1. InAu₃Pd₂ in Fddd, neutral Au interstitial, 36-atom supercell, elemental reference states: DFT-PBEsol formation energy 3.8 eV
2. Ru₄NbTi₃ in P4/mmm, neutral Ti vacancy (site 1 of 2), 32-atom supercell, elemental reference states: DFT-r2SCAN (remark: doubtful) formation energy 3.1 eV
3. GaHf₂C in R3̄m, neutral Hf vacancy, 28-atom supercell, elemental reference states: DFT (LDA) (remark: doubtful: it includes the strain energy of another functional's geometry) formation energy 5.6 eV
4. ZnPd₂Pt₅ in C2/m, neutral Pd vacancy, 32-atom supercell, elemental reference states: PET-OMat-S (machine-learned potential) formation energy 1.2 eV